{"formula": "hexagonal KCs₂As", "sg": "P6₃/mmc", "xc": "DD-RSH-CAM with spin-orbit coupling", "computed VBM–CBM gap [eV]": 0.97}
{"formula": "tetragonal PdCs₂Br₂Cl₃", "sg": "P4/mmm", "xc": "HSEsol", "computed VBM–CBM gap [eV]": 1.64}
{"formula": "tetragonal SnHfBa₂O₆", "sg": "P4/mmm", "xc": "HSE06", "computed VBM–CBM gap [eV]": 5.17}
{"formula": "Ca2YNbO6", "sg": "P21/c", "xc": "r2SCANh", "computed VBM–CBM gap [eV]": 4.86}
{"formula": "orthorhombic TaCuTl₂Se₄", "sg": "Fddd", "xc": "HSE06", "computed VBM–CBM gap [eV]": 2.18}
{"formula": "tetragonal potassium fluoroformate", "sg": "I4₁cd", "xc": "HSE06", "computed VBM–CBM gap [eV]": 7.64}
{"formula": "cubic Li₂NaP", "sg": "Fm-3m", "xc": "HSE06", "computed VBM–CBM gap [eV]": 2.11}
{"formula": "monoclinic GaLiI₃", "sg": "C2/m", "xc": "r2SCAN+rVV10", "computed VBM–CBM gap [eV]": 2.66}
{"formula": "tetragonal HfBeN₂", "sg": "I-42d", "xc": "r2SCAN+rVV10", "computed VBM–CBM gap [eV]": 1.94}
{"formula": "tetragonal lithium beryllium phosphate", "sg": "I-4", "xc": "r2SCAN0", "computed VBM–CBM gap [eV]": 9.93}
{"formula": "tetragonal Hg₃K₄O₄", "sg": "P4/mmm", "xc": "HSE06", "computed VBM–CBM gap [eV]": 2.02}
{"formula": "cubic sodium hexafluorophosphate", "sg": "Ia-3", "xc": "r2SCAN0", "computed VBM–CBM gap [eV]": 11.44}